{"formula": "Sn₃S₂Se₄", "sg": "P-3m1, No. 164", "case": "cell parameters taken from Zr₃S₂Se₄", "xc": "rVV10", "lowest zone-center optical phonon frequency (negative if imaginary) [cm-1]": 20.87}
{"formula": "Mn2Fe2HfZrSi4", "sg": "C222", "case": "+3.6% shear strain between [010] and [001]", "xc": "SevenNet-0 (machine-learned potential)", "remark": "doubtful: it relaxed to a cell whose proportions differ from the given one's by over 8%", "lowest zone-center optical phonon frequency (negative if imaginary) [cm-1]": 64.75}
{"formula": "Ca₂LaRuO₆", "sg": "P-1, No. 2", "xc": "r²SCAN", "remark": "not the ground state", "lowest zone-center optical phonon frequency (negative if imaginary) [cm-1]": 78.38}
{"formula": "GaAl₅N₆", "sg": "P31m, No. 157", "xc": "PET-OMAD-S+D3(BJ) (machine-learned potential)", "lowest zone-center optical phonon frequency (negative if imaginary) [cm-1]": 194.5, "average lattice thermal conductivity at 300 K [W/(m K)]": 123.7, "κ_ph(300 K) perpendicular to the c axis [W/(m K)]": 118.5, "c-axis lattice thermal conductivity at 300 K [W/(m K)]": 134.1, "isotropic average of the lattice thermal conductivity tensor at 300 K in the absence of isotopic disorder [W/(m K)]": 128.1}
{"formula": "rhombohedral barium bismuthate", "case": "uniaxially strained by -1.6% along [0001]", "xc": "r²SCAN", "lowest zone-center optical phonon frequency (negative if imaginary) [cm-1]": 32.27}
{"formula": "1T-palladium disulfide", "case": "cell parameters taken from PdSe₂", "xc": "LDA", "lowest zone-center optical phonon frequency (negative if imaginary) [cm-1]": 218.8}
{"formula": "zinc indium selenide", "sg": "P-42m, No. 111", "case": "biaxially strained by +2% in the (001) plane, cell otherwise fixed", "xc": "HSE06", "lowest zone-center optical phonon frequency (negative if imaginary) [cm-1]": 59.36}
{"formula": "Hf₃CN₂", "sg": "Immm, No. 71", "xc": "PET-OMat-S (machine-learned potential)", "lowest zone-center optical phonon frequency (negative if imaginary) [cm-1]": 128.3}
{"formula": "Na3In2GaO6", "sg": "P-31m", "case": "-1% uniaxial strain along [0001]", "xc": "r²SCAN", "lowest zone-center optical phonon frequency (negative if imaginary) [cm-1]": 90.76, "average high-frequency dielectric constant": 3.469, "zero-frequency electronic refractive index (directional average)": 1.862, "extraordinary minus ordinary refractive index": -0.200}
{"formula": "TaNbMo₆", "sg": "P4/mmm, No. 123", "xc": "HISS", "lowest zone-center optical phonon frequency (negative if imaginary) [cm-1]": 135.2}
{"formula": "dihafnium sulfide", "sg": "P6₃/mmc, No. 194", "xc": "PET-OMAD-S (machine-learned potential)", "lowest zone-center optical phonon frequency (negative if imaginary) [cm-1]": 69.95}
{"formula": "LiHfIrGe", "sg": "F-43m, No. 216", "xc": "PET-MAD-S 1.6+D3(BJ) (machine-learned potential)", "lowest zone-center optical phonon frequency (negative if imaginary) [cm-1]": 152.3, "average lattice thermal conductivity at 300 K [W/(m K)]": 5.164, "isotropic average of the lattice thermal conductivity tensor at 300 K in the absence of isotopic disorder [W/(m K)]": 5.258}
{"formula": "Ba₃Au₂Hg₂As₄", "sg": "P-3m1, No. 164", "xc": "r²SCAN", "lowest zone-center optical phonon frequency (negative if imaginary) [cm-1]": 23.11}
{"formula": "SrGeP₂", "sg": "I-42d, No. 122", "xc": "SevenNet-0 (machine-learned potential)", "lowest zone-center optical phonon frequency (negative if imaginary) [cm-1]": 30.56}
{"formula": "diniobium nitride", "sg": "R-3m, No. 166", "case": "8 GPa", "xc": "r²SCAN", "lowest zone-center optical phonon frequency (negative if imaginary) [cm-1]": 139.5}
{"formula": "La2PdZnAs2O2", "sg": "P-4m2", "case": "+0.8% uniaxial strain along [100]", "xc": "PBEsol", "lowest zone-center optical phonon frequency (negative if imaginary) [cm-1]": 57.77}
{"formula": "MnNi₅", "sg": "Cmmm, No. 65", "xc": "MEAM (force field)", "lowest zone-center optical phonon frequency (negative if imaginary) [cm-1]": 181.3}
{"formula": "CoMoN₂", "sg": "P6₃/mmc, No. 194", "xc": "HSE06", "lowest zone-center optical phonon frequency (negative if imaginary) [cm-1]": 93.02}
{"formula": "BaCaBiTaO₆", "sg": "Cm, No. 8", "case": "cell parameters taken from BaSrBiTaO₆", "xc": "SevenNet-0 (machine-learned potential)", "lowest zone-center optical phonon frequency (negative if imaginary) [cm-1]": -67.40}
{"formula": "CdSnS₂", "sg": "Amm2, No. 38", "case": "cell parameters taken from PbSnS₂", "xc": "LDA", "lowest zone-center optical phonon frequency (negative if imaginary) [cm-1]": -84.82}
{"formula": "cubic Laves phase NbCo₂", "case": "biaxially strained by +3% in the (001) plane, cell otherwise fixed", "xc": "MACE-MPA-0 (machine-learned potential)", "lowest zone-center optical phonon frequency (negative if imaginary) [cm-1]": 69.53}
{"formula": "Cu₂CdGeSe₃Te", "sg": "Cm, No. 8", "case": "uniaxial [010] strain of +1%, laterally clamped", "xc": "r²SCAN", "lowest zone-center optical phonon frequency (negative if imaginary) [cm-1]": 46.14}
{"formula": "Ga₄P₂AsSb", "sg": "P3m1, No. 156", "xc": "r²SCAN", "lowest zone-center optical phonon frequency (negative if imaginary) [cm-1]": 44.94}
{"formula": "Tl₂FBr", "sg": "R-3m, No. 166", "xc": "SevenNet-l3i5 (machine-learned potential)", "lowest zone-center optical phonon frequency (negative if imaginary) [cm-1]": 25.87}
{"formula": "tungsten", "sg": "Pm-3n, No. 223", "case": "uniaxially strained by +1% along [110]", "xc": "GFN1-xTB (tight binding)", "lowest zone-center optical phonon frequency (negative if imaginary) [cm-1]": 43.32}
{"formula": "CaGa3Al4", "sg": "P4/mmm", "xc": "PET-OMat-S (machine-learned potential)", "lowest zone-center optical phonon frequency (negative if imaginary) [cm-1]": 49.07}
{"formula": "InGaAlP3", "sg": "P3m1", "case": "+0.5% biaxial strain in the (0001) plane", "xc": "r²SCAN", "lowest zone-center optical phonon frequency (negative if imaginary) [cm-1]": 58.27, "average lattice thermal conductivity at 300 K [W/(m K)]": 36.45, "κ_ph(300 K) perpendicular to the c axis [W/(m K)]": 41.70, "c-axis lattice thermal conductivity at 300 K [W/(m K)]": 25.95, "isotropic average of the lattice thermal conductivity tensor at 300 K in the absence of isotopic disorder [W/(m K)]": 37.09}
{"formula": "LiLa₂AuO₂Te₂", "sg": "P-4m2, No. 115", "case": "cell parameters taken from LiLa₂AuO₂Se₂", "xc": "r²SCAN", "lowest zone-center optical phonon frequency (negative if imaginary) [cm-1]": 45.13, "average high-frequency dielectric constant": 7.977, "zero-frequency electronic refractive index (directional average)": 2.824}
{"formula": "Hf2ZrSSe5", "sg": "Cm", "xc": "r²SCAN+D3(BJ)", "lowest zone-center optical phonon frequency (negative if imaginary) [cm-1]": 57.41}
{"formula": "Mn2CoGe", "sg": "F-43m", "case": "+4.5% shear strain between [110] and [001]", "xc": "r²SCAN", "remark": "doubtful: the run may have ended in a false, metastable or unconverged electronic or spin state", "lowest zone-center optical phonon frequency (negative if imaginary) [cm-1]": 131.3}
{"formula": "HgPdAu₆", "sg": "I4/mmm, No. 139", "xc": "PET-MAD-S 1.6 (machine-learned potential)", "lowest zone-center optical phonon frequency (negative if imaginary) [cm-1]": 48.36}
{"formula": "BaCaNi₂Ru₂Ge₄", "sg": "C222, No. 21", "xc": "MACE-MPA-0 (machine-learned potential)", "lowest zone-center optical phonon frequency (negative if imaginary) [cm-1]": 72.60}